Calculated properties

The [001] step on the (110) surface of WSi2 (C11b structure, unreconstructed, one layer high, from the vicinal (210) surface with terraces 6.8 Å wide) was studied in r²SCAN+rVV10 on rescaled PBEsol geometries (remark: such dipoles came out smaller than the few measured ones), where its dipole moment per step-edge period μ_step (positive for a work function decrease) equals -0.681 D.
Within PBEsol, the step along [011] on the (100) surface of Rh (Fm-3m) (unreconstructed, one layer high, from the vicinal (11 -1 1) surface with terraces 14.7 Å wide) (remark: such dipoles came out smaller than the few measured ones) is found to have a dipole moment per step-edge period μ_step (positive for a work function decrease) of 0.108 D.
The [1-11] step on the (110) surface of AlNi (Pm-3m, cubic) (unreconstructed, monatomic step, from vicinal (4 3 -1), terrace width 8.2 Å) was studied in RPBE on rescaled PBEsol geometries (remark: such dipoles came out smaller than the few measured ones), where its dipole moment per step-edge period μ_step (positive for a work function decrease) equals 0.158 D.
Within RPBE on rescaled PBEsol geometries, the step along [011] on the Al-terminated (100) surface of AlRu (Pm-3m, cubic) (unreconstructed, one layer high, from the vicinal (6 -1 1) surface with terraces 12.6 Å wide, second lowest-energy edge termination in PBEsol at midway chemical potentials, whose least coordinated atom is Al with 4 neighbours, with 1 more Al atom per period than the crystal and its terraces would have) (remark: such dipoles came out smaller than the few measured ones) is found to have a dipole moment per step-edge period μ_step (positive for a work function decrease) of -0.681 D.
B-steps, running along a close-packed direction with triangular microfacets, on the (111) surface of CoSi2 (fluorite phase, stoichiometric monolayer step from vicinal (110), unreconstructed 4.3 Å terraces topped by an intact Si-Co-Si triple layer, PBEsol-preferred edge termination at the middle of the chemical potential range, its most undercoordinated atom Co with 6 neighbors) was studied in RPBE on rescaled PBEsol geometries (remark: such dipoles came out smaller than the few measured ones), where its dipole moment per step-edge period μ_step (positive for a work function decrease) equals 0.113 D.
Within PBEsol, the B step (close-packed, with a triangular microfacet) on the (111) surface of NiSi2 (fluorite structure, unreconstructed, terrace ending in a whole Si-Ni-Si layer, one layer high, from the vicinal (221) surface with terraces 11.0 Å wide, second lowest-energy edge termination in PBEsol at midway chemical potentials, whose least coordinated atom is Ni with 4 neighbours, with 1 fewer Si atom per period than the crystal and its terraces would have) (remark: rough, as it depends on the slab's thickness; such dipoles came out smaller than the few measured ones) is found to have a dipole moment per step-edge period μ_step (positive for a work function decrease) of -0.159 D.
The [3-31] step on the (110) surface of MoSi2 (C11b structure, unreconstructed, one layer high, from the vicinal (4 3 -3) surface with terraces 7.9 Å wide) was studied in LDA on rescaled PBEsol geometries (remark: such dipoles came out smaller than the few measured ones), where its dipole moment per step-edge period μ_step (positive for a work function decrease) equals 0.062 D.
Within PBEsol, the open step along [11-2] on the (111) surface of Cu (Fm-3m) (unreconstructed, one layer high, from the vicinal (465) surface with terraces 12.6 Å wide) (remark: such dipoles came out smaller than the few measured ones) is found to have a dipole moment per step-edge period μ_step (positive for a work function decrease) of 0.275 D.
The step along [0001] on the (10-10) surface of Ru (P63/mmc) (unreconstructed, terrace ending in a close pair of planes, one layer high, from the vicinal (3-1-20) surface with terraces 6.7 Å wide, lowest-energy edge termination in PBEsol, whose least coordinated atom is Ru with 7 neighbours) was studied in LDA on rescaled PBEsol geometries (remark: such dipoles came out smaller than the few measured ones), where its dipole moment per step-edge period μ_step (positive for a work function decrease) equals 0.236 D.
The [001] step on the (110) surface of Ta (Im-3m, cubic) (unreconstructed, monatomic step, from vicinal (320), terrace width 11.6 Å) was studied in RPBE on rescaled PBEsol geometries (remark: such dipoles came out smaller than the few measured ones), where its dipole moment per step-edge period μ_step (positive for a work function decrease) equals 0.465 D.
Within r²SCAN+rVV10 on rescaled PBEsol geometries, the densely packed steps that alternate between A and B on the (0001) facet of Co (P6_3/mmc, hexagonal) (vicinal (01-16), 6.4 Å terraces, step height 1 ML, no reconstruction, avg. of 2 alternating steps) (remark: such dipoles came out smaller than the few measured ones) is found to have a dipole moment per step-edge period μ_step (positive for a work function decrease) of 0.196 D.
The [011] step on the (100) surface of Ir (Fm-3m, cubic) (unreconstructed, monatomic step, from vicinal (11 -1 1), terrace width 14.9 Å) was studied in r²SCAN+rVV10 on rescaled PBEsol geometries (remark: such dipoles came out smaller than the few measured ones), where its dipole moment per step-edge period μ_step (positive for a work function decrease) equals 0.129 D.
The step along [011] on the (100) surface of TiN (Fm-3m) (unreconstructed, one layer high, from the vicinal (3 -1 1) surface with terraces 4.5 Å wide, second lowest-energy edge termination in PBEsol at midway chemical potentials, whose least coordinated atom is Ti with 3 neighbours, with 0.5 fewer N atoms per period than the crystal and its terraces would have) was studied in LDA on rescaled PBEsol geometries (remark: such dipoles came out smaller than the few measured ones), where its dipole moment per step-edge period μ_step (positive for a work function decrease) equals -0.113 D.
The [1-11] step on the (110) surface of Mo (Im-3m, cubic) (unreconstructed, monatomic step, from vicinal (3 2 -1), terrace width 6.4 Å) was studied in LDA on rescaled PBEsol geometries (remark: such dipoles came out smaller than the few measured ones), where its dipole moment per step-edge period μ_step (positive for a work function decrease) equals 0.172 D.
The A step (close-packed, with a square microfacet) on the (111) surface of Al (Fm-3m) (unreconstructed, one layer high, from the vicinal (112) surface with terraces 6.6 Å wide) was studied in r²SCAN+rVV10 on rescaled PBEsol geometries (remark: such dipoles came out smaller than the few measured ones), where its dipole moment per step-edge period μ_step (positive for a work function decrease) equals -0.063 D.